Calculated properties

* Al₂SSe in P6̄m2: r2SCAN meta-GGA hole effective mass (harmonic mean over directions) 0.540 m₀
* In₂SSe in Pm, -2.4% biaxial strain parallel to (001): PBE+D3(BJ) hole effective mass (harmonic mean over directions) 0.258 m₀, elastic strain energy 8.732 meV per atom, direction-averaged in-plane stress σip (positive for tension) -2.146 GPa
* Mg₄O₈SiSn in F4̄3m: GGA-PBEsol (remark: doubtful) hole effective mass (harmonic mean over directions) 3.746 m₀
* Ge5SnO6, sheet: GGA-PBE hole effective mass (harmonic mean over directions) 1.876 m₀